First-principles data

1. amorphous InGaZnO4 of low density (5.24 g/cm³), O atom (bonded to 2 In, 1 Ga and 1 Zn; 2.60 Å from the defect) at an O vacancy holding two H (charge 0; as two H on metals; the missing O was bonded to 2 In and 2 Zn; nearest metals Zn at 2.1 Å, In at 2.2 Å, Zn at 2.6 Å, In at 3.2 Å and Ga at 3.4 Å): HSE06 on r2SCAN geometries (remark: such values missed their lab check; a learned potential made the glass; includes a lasting rearrangement of the glass) ¹⁷O quadrupolar coupling constant C_Q -1.30 MHz